DFT results

According to HSE, polar orthorhombic (Pca21) ZrO2 with La on 6.25% of the cation sites and Cl on 3.12% of the anion sites (stress-free, one quasi-random Zr30La2O62Cl2 cell) (remark: not checked against measurements) has a mean optical permittivity of 4.69.
According to HSE, the point defect Ag_Hf in monoclinic HfO2 [P21/c] (charge -2, spin 1/2, about C1 symmetry, nucleus: O with 2 Hf at 1.99 to 2.06 Å and 1 Ag at 2.06 Å, 2.06 Å from the atom with the most spin) has an isotropic ¹⁷O hyperfine coupling a of -64.6 MHz, an axial ¹⁷O hyperfine coupling b (A∥ = a + 2b) of -22.8 MHz, a quadrupole coupling eQVzz/h of ¹⁷O of -3.02 MHz, a field-gradient asymmetry η of 0.28, a net spin on the atom (in its Voronoi cell) of 0.136 electrons and a net s spin on the atom (in its PAW sphere) of 0.008 electrons.
According to spin-polarized r2SCAN+rVV10 on geometries relaxed without spin, a shorted capacitor of polar (Pca21) Hf0.5Zr0.5O2 (001) between O-ended RuO2(100) electrodes (8 cation planes thick, ordered alloy, rutile RuO2 strained to fit the film, abrupt single-domain model, polarization counted from cubic fluorite, with 1/2 H added for each outermost cation at its top interface, at the bottom electrode) (remark: the same calculation in r2SCAN+rVV10 missed its lab check; an electrode reconstructed; sensitive to spin; includes any change in the interface's bonding) has a change in the electron barrier on polarization switching (pointing away from the electrode minus toward it) of 1.71 eV.
According to r2SCAN+rVV10, the reaction Si-Si + HCl → Si-Cl + H-Si of one molecule with one Si-Si bond in Si-rich hydrogenated amorphous silicon nitride (a-SiN:H, 13 at.% H, Si52N56H16 supercell) (at one 2.28 Å bond picked as typical, with the attacked Si bonded to 2 N and 2 Si, and the leaving Si to 2 N and 2 Si at angles of 86°, 102° and 119° to the bond, at the transition state) (remark: the glass is a bond-switching model; other bonds change too; the highest of 2 saddles; the attacked bond doesn't fully break) has a Bader charge of the attacked Si of 1.91 e, a Bader charge of the leaving Si of 1.47 e, a Bader charge of the molecule's Cl of -0.53 e and a Bader charge of the transferred H of -0.43 e.
At the r2SCAN molecular dynamics level, one impact of a neutral 25 eV Ar atom on pristine copper (100) surface (incident along the normal, aimed at a point 0.1 Å from the highest Cu atom, on a line that passes 0.10 Å from Cu at the top and 1.69 Å from Cu 1.8 Å below the top, slab at 0 K, depths below the host's highest atom, negative above it) (remark: one trajectory, not a mean) shows a kinetic energy of the slab (at 45.6 fs) of 14.91 eV, a kinetic energy of the slab (at 63.2 fs) of 12.37 eV, a kinetic energy of the slab (at 79.6 fs) of 11.54 eV, a kinetic energy of the slab (at 95.6 fs) of 10.14 eV, a kinetic energy of the slab (at 136.8 fs) of 5.67 eV and a kinetic energy of the slab (at 513.5 fs) of 3.05 eV.
At the RPBE//r2SCAN+rVV10 level, the reaction SiH2Cl2(g) → SiH2Cl* + Cl* (dissociative adsorption; SiH2Cl goes to the In adatom and Cl to the In rest atom) at an adatom and the nearest rest atom (bare In and bare In) on bare InN(0001)-2×2 surface with In adatoms (1.30 nm² cell) (remark: r2SCAN+rVV10 missed its lab check on barriers; a lower path may exist; its electronic state is in doubt; the path was followed in a higher electronic state) shows a transition-state energy (relative to the separated reactants) of 0.88 eV and a reverse barrier of 1.53 eV.
At the rev-vdW-DF2//r2SCAN+rVV10 level, a neutral Be atom on In's site in clean (110) surface of InAs (1.57 nm² cell) (remark: r2SCAN+rVV10 missed its lab check; may include the trapping of the dopant's carrier) shows a segregation energy from the sixth atomic layer to the top atomic layer (negative if favourable) of 0.37 eV, a segregation energy from the sixth atomic layer to the second atomic layer (negative if favourable) of 0.25 eV, a segregation energy from the sixth atomic layer to the third atomic layer (negative if favourable) of 0.00 eV and a segregation energy from the sixth atomic layer to the fourth atomic layer (negative if favourable) of -0.01 eV.
At the ωB97M-V/C-PCM//B3LYP-D4 with no outer waters and a literature proton hydration energy level, the reaction [CeF3(H2O)5]⁺ ⇌ [CeF3(OH)(H2O)3] + H2O + H⁺ in aqueous solution (remark: the same calculation in ωB97M-V/SMD missed its lab check) shows a pKa at 25 °C of -0.3.
According to HISS, H interstitial (H_i) near the interface, o-HfO2(100) on a-SiO2 (0.9 Å into the amorphous SiO2 from interface 1, bonded to 1 O at charge +1, bonded to 1 Si at charge -1, Fermi level at the VBM of orthorhombic HfO2, against H2 molecules) (remark: one site in one model; the H stays a proton, with its electrons on the stack's own atoms; not checked against measurements) has a formation energy (charge 0) of 2.10 eV.
At the BEEF-vdW on rev-vdW-DF2 geometries level, an ordered monolayer of the amine C4H11N (R-NH2 → RNH2*, R = butyl) on clean (110) facet of NiAl (3.46 molecules per nm², 2 per cell) (remark: this kind of calculation missed its lab check; such changes were mostly too negative) shows a change in work function on coating of -2.45 eV.
At the r2SCAN+rVV10 level, the band of the bend of OH bonded to two Zn (the lower in wavenumber of 2 such; one mode per cell) at the reacting site before the step O-H* + O-AlCl2* → (O)2AlCl* + HCl (earlier: AlCl3 monomer binds at O-H and loses Cl as HCl) on a-InGaZnO4 (6.9 OH/nm²) (1.2 nm² cell) (remark: such values missed their lab check in r2SCAN+rVV10; one small patch, and a learned potential made the glass; other bonds also changed, which the equation doesn't show) shows a harmonic wavenumber of 719 cm-1 and a harmonic wavenumber with D in place of H of 529 cm-1.
At the ωB97M-V/SMD//B3LYP-D4 level, Si–H bond oxidation in SiH(OH)2-H by aqueous peracetic acid (PAA) (3 further explicit waters, etchant at 1 mol/L, multistep oxidation) (remark: this method missed its lab check) shows a gas-phase electronic part of the Gibbs energy barrier at 25 °C of 51.2 kJ/mol, a continuum solvation part of the Gibbs energy barrier at 25 °C of -10.8 kJ/mol, a zero-point part of the Gibbs energy barrier at 25 °C of 5.4 kJ/mol, a thermal enthalpy part of the Gibbs energy barrier at 25 °C of -4.4 kJ/mol and an entropic (-TΔS) part of the Gibbs energy barrier at 25 °C of 58.1 kJ/mol.
According to r²SCAN, cation–anion codoped Pca2₁ Hf0.5Zr0.5O2 (Al on 3.12% of cation sites, H on 1.56% of anion sites) (stress-free, one quasi-random Zr16Hf15AlO63H cell, single domain, axis 1 the long one and 3 along the polarization as counted from fluorite) (remark: not checked against measurements) has an elastic constant C44 of 90 GPa, an elastic constant C55 of 83 GPa and an elastic constant C66 of 124 GPa.
According to r2SCAN+rVV10//rev-vdW-DF2, HCOOH adsorbed on Rh(211) already carrying 5.6 Cl adatoms per square nanometre (1.07 nm² cell) (remark: the same calculation in rev-vdW-DF2 missed its lab check on clean surfaces; the slab's lower magnetic state isn't used) has an adsorption energy (negative if bound) of -0.75 eV and a change in adsorption energy from the clean surface (positive if weaker) of 0.44 eV.
According to r2SCAN on PBEsol geometries, a random distribution of Mo on the W sublattice of W [Im-3m] (12.0 per 100 lattice sites) has a rough share of the projected density of states at the Fermi level (on W) of 86 % and a rough share of the projected density of states at the Fermi level (on Mo) of 14 %.
At the r²SCAN level, an In atom (with a share of the trapped electrons; neighbours O at 2.12, 2.23, 2.36 and 2.39 Å; nearest metal Zn at 2.63 Å; 1.79 Å from the defect) at an O vacancy with one H 4.1 Å away (charge -1; as H on metal; the missing O was bonded to 2 In and 2 Zn; the metals nearest to the vacant site are Zn at 1.6 Å, In at 1.8 Å, In at 2.5 Å, In at 3.1 Å and Zn at 3.3 Å) in In-Zn-O in the amorphous phase (In:Zn at. ratio 1:1) (remark: a learned potential made the glass; metals trap two of the electrons, and in HSE06 such forms are almost never as stable as charge +1) shows a gain of s electrons in the atom's sphere (relative to the same atom without the defect) of 0.17.